Simulation summary

When the reaction in which H₂O₂ in water oxidizes the silicon–germanium bond of the SiGe model cluster Si(OH)₃-GeH₃ (3 further explicit waters, etchant at 1 mol/L, multistep oxidation) is calculated with LC-ωPBE-D3(BJ)/SMD//B3LYP-D4 (remark: this method missed its lab check; the change with temperature is unreliable; ωB97M-V's barriers for Ge and SiGe are far above those from measured etch rates), the log10 of the Eyring rate per bond in s⁻¹ (80 °C, 1 mol/L of etchant) is -5.7. We ran HSE06 on r2SCAN+rVV10 geometries on TiO₂ (brookite, 8 f.u.) with Ga-for-Ti substitution (×2) and O vacancy (×1) (lowest arrangement found, stress-free) (remark: the same calculation in r2SCAN+rVV10 missed its lab check; these methods wrongly put other TiO2 phases below rutile; the brookite cell's phonons weren't tested) and found that its energy relative to the rutile phase is -49.4 meV per formula unit. We ran PBE0-D3(BJ)//ωB97X-D3(BJ) on the gas-phase dissociation MoCp2(NH2)2 → MoCp2(NH2) + NH2 (remark: not checked against measurements) and found that its bond dissociation energy at 0 K is 1.99 eV. We ran harmonic transition-state theory on RPBE//rev-vdW-DF2 on SiF₃(ads) → SiF₂(ads) + F(ads) on Si-terminated IrSi(011) (axes b < a < c) and found that its log10 of the forward rate constant in s⁻¹ (200 °C) is 9.5, its log10 of the forward rate constant in s⁻¹ (300 °C) is 10.0, its log10 of the forward rate constant in s⁻¹ (400 °C) is 10.3 and its log10 of the backward rate constant in s⁻¹ (300 °C, per site at unit coverages) is 5.6. We ran RPBE//rev-vdW-DF2 on B–H bond scission in adsorbed BH to give adatoms on fluorine-precovered Mo(110) (10.7 F atoms/nm²) (1.12 nm² cell) (remark: the layer rearranges into a higher form than its reference, and a lower one may exist; the layer has a lower arrangement that the search missed; the barrier may be too high, as the path starts above the reactants' lowest state) and found that its activation barrier from the adsorbed reactant is 0.76 eV. We ran r2SCAN+rVV10 on one H2 molecule in Al₃O₃N with an amorphous structure (at one cell's bottleneck, in a ring of 4 Al, 1 N and 3 O atoms, centred 0.94 Å from the nearest atom of the undisturbed glass, closest contact H to O 1.60 Å) (remark: a learned potential made the glass; bonds of the glass change; for the intact gas, which may also react with the glass) and found that its length of the hop over the barrier is 3.2 Å, its largest net move of an atom of the glass in the hop over the barrier is 0.3 Å, its barrier of that single hop from its shallower side (at coarser settings) is 0.77 eV and its barrier of that single hop from its deeper side (at coarser settings) is 1.77 eV. When substitutional I at a lattice site 4.0 Å below the ferromagnetic Ni(111) surface is calculated with BEEF-vdW on rescaled rev-vdW-DF2 geometries (remark: the same calculation in rev-vdW-DF2 missed its lab check on pure metals), the substitution energy (I taken from gaseous HI minus ½ H2, Ni returned to ferromagnetic solid Ni) is 2.35 eV. We ran r2SCAN on Br on O's site at the I1 stacking fault on (0001) in ZnO in P63mc (charge +1) (remark: not checked against measurements) and found that its segregation energy (on the site nearest the fault plane, negative if bound, from the side of the polar fault on which the guest's energy is lower) is 0.007 eV and its segregation energy (on the lowest site near the fault, negative if bound, from the side of the polar fault on which the guest's energy is lower) is -0.040 eV.